Calculated properties

Within PBEsol, a film, in (110) orientation, of W2IrRh (approximately 8 Å thick, with Co on the outermost Rh sites) is found to have an average nearest-neighbor distance ⟨dNN⟩ of 2.585 Å, a z_max − z_min of the atomic positions of 5.644 Å and a separation between a replacement atom and the closest atom in the rest of the thin film of 2.523 Å.

Within PBEsol, the (010) face of orthorhombic CrGa2Sb2 (space group No. 72) (5.8-Å-thick slab) is found to have an average nearest-neighbor distance ⟨dNN⟩ of 2.628 Å, a height difference between the highest and lowest nuclei in the film of 3.677 Å and a smallest interatomic separation of 2.563 Å.

Within r2SCAN, the (11-20) face of rhombohedral ordered Ga0.25Al0.75P0.25Sb0.75 (space group No. 160) (10.6-Å-thick slab) is found to have an average nearest-neighbor distance ⟨dNN⟩ of 2.538 Å, a height difference between the highest and lowest nuclei in the film of 9.320 Å and a smallest interatomic separation of 2.312 Å.

The (11-20) face of trigonal Pt2Pd7 (space group No. 162) (9.5-Å-thick slab) was studied in r2SCAN, where its average nearest-neighbor distance ⟨dNN⟩ equals 2.688 Å, its height difference between the highest and lowest nuclei in the film equals 8.545 Å and its smallest interatomic separation equals 2.678 Å.

Within r2SCAN, the (100) face of tetragonal Ru3RhAl4 (space group No. 139) (10.5-Å-thick slab) is found to have an average nearest-neighbor distance ⟨dNN⟩ of 2.559 Å, a height difference between the highest and lowest nuclei in the film of 8.370 Å and a smallest interatomic separation of 2.548 Å.

Within r2SCAN, the (11-20) face of trigonal AgMnSe2 (space group No. 164) (5.6-Å-thick slab) is found to have an average nearest-neighbor distance ⟨dNN⟩ of 2.500 Å, a height difference between the highest and lowest nuclei in the film of 4.124 Å and a smallest interatomic separation of 2.433 Å.

The (100) face of orthorhombic In3AsSSe2 (space group No. 31) (8.2-Å-thick slab) was studied in HSE06, where its average nearest-neighbor distance ⟨dNN⟩ equals 2.512 Å, its height difference between the highest and lowest nuclei in the film equals 8.226 Å and its smallest interatomic separation equals 2.402 Å.

A two-dimensional structure of monoclinic HfTaS2Se2 (space group No. 10) (layer count 2) was studied in r2SCAN+D3(BJ), where its average nearest-neighbor distance ⟨dNN⟩ equals 2.524 Å, its z_max − z_min of the atomic positions equals 9.392 Å and its average spacing between adjacent layers equals 6.112 Å.

Within r2SCAN, the (100) face of tetragonal HfRu2Si2 (space group No. 139) (6.1-Å-thick slab) is found to have an average nearest-neighbor distance ⟨dNN⟩ of 2.441 Å, a height difference between the highest and lowest nuclei in the film of 4.230 Å and a smallest interatomic separation of 2.285 Å.

A film, in (010) orientation, of SrMg5In6 (thickness ≈ 7 Å, indexed as {110} in the underlying tetragonal cell, Ga substituted for the outermost In) was studied in PBEsol, where its average nearest-neighbor distance ⟨dNN⟩ equals 3.041 Å, its z_max − z_min of the atomic positions equals 4.745 Å and its separation between a replacement atom and the closest atom in the rest of the thin film equals 2.877 Å.

The (100) surface of Zr2PdAl2 (space group P4/mbm) (9.7 Å film) was studied in r2SCAN, where its average nearest-neighbor distance ⟨dNN⟩ equals 2.621 Å, its height difference between the highest and lowest nuclei in the film equals 8.492 Å and its smallest interatomic separation equals 2.452 Å.

Within r2SCAN, the (10-10) face of hexagonal Ca2HfIr3 (space group No. 194) (14.7-Å-thick slab) is found to have an average nearest-neighbor distance ⟨dNN⟩ of 2.729 Å, a height difference between the highest and lowest nuclei in the film of 13.57 Å and a smallest interatomic separation of 2.558 Å.